With LAK on r²SCAN geometries, we obtain for an O atom (bonded to 2 Ga and 1 Zn; 3.14 Å from the defect) at interstitial H (charge +1; as a hydroxyl; nearest metals Zn at 2.5 Å, Ga at 2.5 Å, Zn at 2.5 Å, Ga at 2.7 Å and Zn at 3.0 Å) in low-density a-InGaZnO4 (ρ = 5.53 g/cm³) (remark: such values missed their lab check; a learned potential made the glass) a quadrupole coupling C_Q of ¹⁷O of 4.86 MHz.